{"formula": "Hf2ZnN", "sg": "R-3m, No. 166", "case": "ε_biax = -2.4% in the (0001) plane", "xc": "HSE06", "density of states within about 0.2 eV of the Fermi energy [states/eV per atom]": 0.323, "average v_F [10⁵ m/s]": 5.740, "total energy per atom referenced to zero strain [meV/atom]": 17.18, "average in-plane stress (σ_xx + σ_yy)/2 (tensile > 0) [GPa]": -7.513}
{"formula": "ScTiCo4", "sg": "F-43m", "case": "on the lattice of ScHfCo4", "xc": "PBEsol+SOC", "density of states within about 0.2 eV of the Fermi energy [states/eV per atom]": 1.304, "maximum local spin moment [Bohr magnetons]": 0.858, "maximum absolute m_orb over all atomic sites [Bohr magnetons]": 0.057}
{"formula": "WV2TaC4", "sg": "R3m, No. 160", "xc": "PBEsol", "density of states within about 0.2 eV of the Fermi energy [states/eV per atom]": 0.437, "arithmetic mean of the Voigt and Reuss shear moduli [GPa]": 208.7, "Young's modulus E in the Hill approximation [GPa]": 517.8, "elastic stiffness coefficient c11 [GPa]": 592.3, "elastic stiffness coefficient c12 [GPa]": 159.8, "elastic stiffness coefficient c13 [GPa]": 232.7}
{"formula": "PdPtF6", "sg": "R-3", "xc": "OFR2", "density of states within about 0.2 eV of the Fermi energy [states/eV per atom]": 1.075}
{"formula": "VPtS3Te", "sg": "P3m1, No. 156", "xc": "PBEsol", "density of states within about 0.2 eV of the Fermi energy [states/eV per atom]": 0.425, "spin polarization near the Fermi level [%]": 81.50, "maximum local spin moment [Bohr magnetons]": 1.476}
{"formula": "Mg2Pb3", "sg": "R-3m, No. 166", "xc": "r2SCAN-L", "remark": "doubtful", "density of states within about 0.2 eV of the Fermi energy [states/eV per atom]": 0.512}
{"formula": "Ti3Mo5", "sg": "C2, No. 5", "xc": "r2SCAN+SOC", "density of states within about 0.2 eV of the Fermi energy [states/eV per atom]": 0.890}
{"formula": "NiIr2", "sg": "P-3m1, No. 164", "case": "cell parameters taken from RuIr2", "xc": "PBEsol", "density of states within about 0.2 eV of the Fermi energy [states/eV per atom]": 1.393, "average v_F [10⁵ m/s]": 3.682, "spin polarization near the Fermi level [%]": -18.94, "maximum local spin moment [Bohr magnetons]": 0.372, "ħω_p (directional average) [eV]": 7.307, "basal-plane Drude plasma energy ħω_p [eV]": 7.532}